Simulation summary

NaBiCl4 (P21/c) by DFT-r2SCAN → atomic volume 28.7 Å³/atom